Simulation summary

| Crystal | Symmetry | expt. | Functional | Result |
|---|---|---|---|---|
| BiBa2SbO6 | R-3 | - | r2SCANh | net spin moment 0.00 μB per atom |
| RaThBr6 | Cmme | - | r2SCAN+rVV10 | E_form -2.14 eV/atom |
| Ir3Si | Pnma | Ir3Si (SeTl type, I4/mcm): density = 18.52 g/cm³ | r2SCAN | crystallographic density D_x 18.13 g cm⁻³; formation energy with respect to competing phases 111 meV atom⁻¹; cohesive energy 6.82 eV/atom; electronic DOS g(E_F) 0.63 per eV per atom |
| MnNiTeO6 | P42nm | - | r2SCAN | E_form -1.43 eV/atom |